We ran learned potential, on a structure that it relaxed and DFT didn't on the (112̄1) surface plane of TmNiIn (P6̄2m) and found that its H adsorption energy from a machine-learned potential (structure relaxed with the same potential) is -0.80 eV, its N adsorption energy from a machine-learned potential (structure relaxed with the same potential) is -1.14 eV and its adsorption energy of H relative to that of N from a machine-learned potential (structures relaxed with the same potential) is 0.34 eV.
When the (001) surface plane of umangite (Cu₃Se₂) is calculated with learned potential, on a structure that it relaxed and DFT didn't, the H adsorption energy from a machine-learned potential (structure relaxed with the same potential) is 0.29 eV, the CH₃ adsorption energy from relaxation with a machine-learned potential is 0.78 eV and the adsorption energy difference E_ads(H) − E_ads(CH₃) from MLIP relaxations is -0.50 eV.